First-principles data

compound  theory  work per unit area to separate the interface into two free surfaces [J m⁻²]  shortest nearest-neighbour distance across the interface [Å]  ΔΦ (film relative to the substrate) [eV]
L10 NbIr(101) grown on orthorhombic PtSi(011)  r2SCAN+rVV10  3.09  2.28  -0.759